DFT results

CoIn3 (space group P42/mnm) by r²SCAN → square root of the per-axis mean-square displacement (MSD) of Co at 0 K 0.042 Å, square root of the per-axis mean-square displacement (MSD) of In at 0 K 0.042 Å
Ba2GaNbO6 (space group Fm-3m) by r²SCAN → square root of the per-axis mean-square displacement (MSD) of Ba at 0 K 0.034 Å, square root of the per-axis mean-square displacement (MSD) of Ga at 0 K 0.037 Å, square root of the per-axis mean-square displacement (MSD) of Nb at 0 K 0.030 Å, square root of the per-axis mean-square displacement (MSD) of O at 0 K 0.056 Å
Sr₂CuCl₆ (space group P2₁/c, monoclinic) by r²SCAN+rVV10 → square root of the per-axis mean-square displacement (MSD) of Sr at 0 K 0.047 Å, square root of the per-axis mean-square displacement (MSD) of Cu at 0 K 0.052 Å, square root of the per-axis mean-square displacement (MSD) of Cl at 0 K 0.060 Å
orthorhombic Tb₂TiO₅ by r²SCAN → square root of the per-axis mean-square displacement (MSD) of Tb at 0 K 0.030 Å, square root of the per-axis mean-square displacement (MSD) of Ti at 0 K 0.036 Å, square root of the per-axis mean-square displacement (MSD) of O at 0 K 0.055 Å